Computed values

## IrO2 (P42/mnm), (100) surface, 4.5 Å film
PBE results
specific surface energy: 1.78 J m⁻²

## MgZnO2 (11-20) surface (P3m1, #156), 4.9 Å film
PBE results
remark: doubtful: it includes the strain energy of another functional's geometry
specific surface energy: 1.35 J m⁻²

## ZrTiSi4 (110) surface (F222, #22), 4.3 Å film
PBE results
remark: doubtful: the cells may differ in a second way, such as a distortion that only some of them made, so their differences needn't come from the stated change
specific surface energy: 1.74 J m⁻²

## Pt2Ga3 (0001) surface (P-3m1, #164), 5.2 Å film
PBE results
remark: doubtful: it includes the strain energy of another functional's geometry
specific surface energy: 0.90 J m⁻²

## RuPt4 (001) surface (Immm, #71), 13.8 Å film
PBEsol results
specific surface energy: 2.12 J m⁻²

## Sr2CaF6 (P-3m1), (11-20) surface, 7.9 Å film
PBE+D4 results
remark: doubtful: it includes the strain energy of another functional's geometry
specific surface energy: 0.60 J m⁻²

## Mo (110) surface, 20.1 Å film
r2SCAN results
remark: doubtful: it includes the strain energy of another functional's geometry
specific surface energy: 3.11 J m⁻²
experiment: Mo (Im-3m): mean surface energy = 1.96 J/m² (solid-vapor, at the melting point)

## VS2 (100) surface (P42/mnm, #136), 11.3 Å film
SevenNet-l3i5 (machine-learned potential) results
specific surface energy: -0.02 J m⁻²